* double perovskite Ba2NiMoO6 (Fm-3m): AM05 magnetic moment 0.20 Bohr magnetons per atom
* MnAl2Ge, (001) film, about 8 Å thick (on the ordered crystal's own axes), with Tl for the outermost Al: BEEF-vdW magnetic moment 0.59 Bohr magnetons per atom